## ScCrW4 (Cm), at 3 GPa
HSE06 results
DOS within ~0.2 eV of E_F: 0.538 states/eV per atom

## In5AlP4Sb2 (Pmm2)
r2SCAN results
E_form: -0.3 eV atom⁻¹

## RhCo3O (Pm-3m)
PBEsol results
DOS within ~0.2 eV of E_F: 1.302 states/eV per atom
DOS spin polarization near E_F: -64.88 %
G_VRH: 88.74 GPa
Hill Young's modulus E_H: 235.4 GPa
C11: 359.0 GPa
C12: 159.1 GPa

## Mn3Al2Si (Cmmm)
r2SCAN results
incompressibility: 141 GPa

## C2Cl6Zn (P21/c), at 2 GPa
HLE17 results
remark: doubtful
hole effective mass (harmonic mean over directions): 2.443 m_0

## MgCoC4N4Se4 (I-4)
LDA results
remark: doubtful: it includes the strain energy of another functional's geometry
E_form: 0.2 eV atom⁻¹

## chalcopyrite CdGeAs2 (I-42d), +1.5% biaxial strain in the (110) plane
PET-OMat-S (machine-learned potential) results
volume: 27 A^3/atom

## WTa3S7Te (Pm)
r2SCAN+rVV10 results
volume: 20 A^3/atom

## ordered K0.5Na0.5TaO3 (Amm2), at 5 GPa
PBEsol results
maximum first-shell O–neighbour separation r_max: 1.985 Å
change in cell volume: -2.286 %

## LuI3 (P63/m), +3.6% shear strain between [0001] and [11-20]
PBEsol+D3(BJ) results
hole effective mass (harmonic mean over directions): 0.457 m_0

## PbNbNO2 (P4/mmm)
CHGNet 0.3.0 (machine-learned potential) results
G_VRH: 59.13 GPa
Hill Young's modulus E_H: 159.2 GPa
C11: 276.3 GPa
C12: 95.60 GPa
C13: 127.9 GPa
C33: 308.3 GPa

## USn (P4/mmm)
optB86b-vdW results
magnetic moment: 1.3 μ_B/atom